{"compound": "NbIrCo2", "space_group": "#123", "system": "neutral vacancy on the Nb sublattice (VNb), 32-atom supercell, referenced to the pure elements", "method": "SevenNet-0 (machine-learned potential)", "defect formation enthalpy ΔHf [eV]": 2.73}
{"compound": "Ti2Te3", "space_group": "#148", "system": "neutral Te-on-Ti antisite (TeTi) (7-fold site), 30-atom supercell, Te-rich conditions", "method": "MACE-MPA-0 (machine-learned potential)", "defect formation enthalpy ΔHf [eV]": 1.23}
{"compound": "LaMn2Al2C", "space_group": "#123", "system": "neutral native Al interstitial (Al_i), 24-atom supercell, referenced to the pure elements", "method": "DFT-PBEsol", "defect formation enthalpy ΔHf [eV]": 3.36}
{"compound": "CaIrPtSi2", "space_group": "#129", "system": "neutral native Si interstitial (Si_i), 30-atom supercell, referenced to the pure elements", "method": "PET-MAD-S 1.6 (machine-learned potential)", "defect formation enthalpy ΔHf [eV]": 2.61}
{"compound": "Hf8CN7", "space_group": "#10", "system": "neutral vacancy on the N sublattice (VN) (site 4 of 5), 32-atom supercell, referenced to the pure elements", "method": "OFR2", "remark": "doubtful: it includes the strain energy of another functional's geometry", "defect formation enthalpy ΔHf [eV]": 3.78}
{"compound": "CdHgSSe", "space_group": "P3m1", "system": "neutral Hg vacancy (next to 3 S and 1 Se), 36-atom cell, from the pure elements", "method": "SevenNet-l3i5 (machine-learned potential)", "defect formation enthalpy ΔHf [eV]": 1.68}
{"compound": "LiCdBO3", "space_group": "P-6", "system": "neutral Li-on-Cd antisite, 36-atom cell, from the pure elements", "method": "MACE-MPA-0 (machine-learned potential)", "defect formation enthalpy ΔHf [eV]": -0.65}
{"compound": "RhCo2Pt", "space_group": "#123", "system": "neutral vacancy on the Pt sublattice (VPt), 32-atom supercell, referenced to the pure elements", "method": "r2SCAN+rVV10", "remark": "doubtful: it includes the strain energy of another functional's geometry", "defect formation enthalpy ΔHf [eV]": 2.34}
{"compound": "MgFeIr2", "space_group": "#123", "system": "neutral Fe-on-Ir antisite (FeIr), 32-atom supercell, referenced to the pure elements", "method": "AM05", "remark": "doubtful: it includes the strain energy of another functional's geometry", "defect formation enthalpy ΔHf [eV]": 0.60}
{"compound": "Hg2ZnSTe2", "space_group": "Cm", "system": "neutral S vacancy (next to 1 Hg and 3 Zn), 36-atom cell, from the pure elements", "method": "DFT-r2SCAN", "remark": "doubtful: it includes the strain energy of another functional's geometry", "defect formation enthalpy ΔHf [eV]": 1.57}
{"compound": "MnSnS4", "system": "neutral vacancy on the Sn sublattice (VSn) in a sheet, 36-atom supercell, referenced to the pure elements", "method": "PET-OMat-S (machine-learned potential)", "defect formation enthalpy ΔHf [eV]": 2.60}
{"compound": "Na2AgCl3", "space_group": "I4/mmm", "system": "neutral O interstitial, 30-atom cell, from the pure elements", "method": "r2SCAN+D4", "remark": "doubtful: it includes the strain energy of another functional's geometry", "defect formation enthalpy ΔHf [eV]": 1.23}
{"compound": "ordered GaP0.5As0.25Sb0.25", "space_group": "#115", "system": "neutral As-on-P antisite (AsP), 32-atom supercell, referenced to the pure elements", "method": "DFT-PBEsol", "defect formation enthalpy ΔHf [eV]": 0.11}
{"compound": "Ca2LaSe3", "space_group": "#164", "system": "neutral B interstitial (B_i), 24-atom supercell, referenced to the pure elements", "method": "SOGGA", "remark": "doubtful: it includes the strain energy of another functional's geometry", "defect formation enthalpy ΔHf [eV]": 3.06}
{"compound": "Hf4VC5", "space_group": "#166", "system": "neutral vacancy on the Hf sublattice (v_Hf) (site 2 of 2), 30-atom supercell, referenced to the pure elements", "method": "r2SCAN+SOC", "remark": "doubtful: it includes the strain energy of another functional's geometry", "defect formation enthalpy ΔHf [eV]": 8.38}
{"compound": "La3Pd2CuIn3", "space_group": "#157", "system": "neutral Pd-on-In antisite (PdIn), 27-atom supercell, referenced to the pure elements", "method": "AM05", "remark": "doubtful: it includes the strain energy of another functional's geometry", "defect formation enthalpy ΔHf [eV]": 0.31}